DFT results

At the r2SCAN meta-GGA level, AsInPbCl6 (space group P312, trigonal) shows a V/N of 31.7 Å³/atom.